Simulation summary

Calculations on the (001) surface of rock-salt RbBr (space group Fm-3m) (13.6 Å film) with DFT-PBEsol yield a surface energy of 0.10 J/m^2.